Computed values

hydroxylated (111) surface of bixbyite-type Y2O3 with a bridging OH coverage of 3.1 nm⁻², surface Y atom (bonded to 5 O, and to O of the adsorbate; 1.5 Å below the adsorbate-free surface's top heavy atom) beside reacted HCOOH (split into CHO2 (on Y) and H (on O)), coverage 0.52 × 10¹⁴ cm⁻² by r²SCAN ΔSCF on r²SCAN+rVV10 geometries (remark: its lab check passed, but had no case like this; other products may be lower; less sure for a transition metal in a compound) → ΔBE(Y 3d5/2) vs. the substrate peak 0.53 eV, Y 3d5/2 initial-state shift vs. the substrate line 0.52 eV, core-hole screening contribution to the Y 3d5/2 BE shift relative to the substrate signal 0.01 eV